Ni3AgSn3(010) surface [Cm], thickness t = 8.2 Å
functional: DFT-PBEsol
γ_surf: 1.16 J/m^2

FrPbBi [Imm2], (010) surface, 10.8 Å film
functional: DFT-PBEsol
γ_surf: 0.20 J/m^2